DFT results

Substitutional Sr on the Ba site in hexagonal Ba-Zn-Ga compound BaZnGa (space group P6₃/mmc, hexagonal) (1-in-8 replacement) was studied in LDA (remark: doubtful: it includes the strain energy of another functional's geometry), where its substitutional energy equals -0.10 eV.

Substitutional Fe on the Ru site in tetragonal yttrium manganese ruthenium carbide (YMnRuC₂) (space group I4̄m2, tetragonal) (1-in-5 replacement) was studied in PBEsol+DMFT, where its largest paramagnetic-state d-shell local moment at long times equals 0.709 Bohr magnetons and its highest instantaneous on-site magnetic moment of the d electrons equals 1.998 Bohr magnetons.